Simulation summary

Task: estimate the LAK on r2SCAN geometries result for an O atom (bonded to 1 In and 2 Ga; 3.25 Å from the defect) at an O vacancy (charge 0; the missing O was bonded to 2 In and 1 Zn; nearest metals Zn at 1.6 Å, In at 1.9 Å, In at 1.9 Å, Ga at 3.3 Å and Zn at 3.6 Å) in non-crystalline InGaZnO₄ formed by cooling at 3 kelvin per picosecond (remark: such values missed their lab check; a learned potential made the glass).
Answer: quadrupole coupling C_Q of ¹⁷O 4.72 MHz